Computed values

1. amorphous InGaZnO4, In atom (bonded to 5 O; 2.93 Å from the defect) at an O vacancy (charge 0; the missing O was bonded to 1 In, 1 Ga and 2 Zn; nearest metals Zn at 1.5 Å, Ga at 2.0 Å, Zn at 2.3 Å, In at 2.9 Å and Ga at 3.3 Å): r2SCAN (remark: such values missed their lab check, which had only other elements; a learned potential made the glass) ¹¹⁵In quadrupole coupling C_Q (eQV_zz/h) 231 MHz, EFG tensor asymmetry 0.53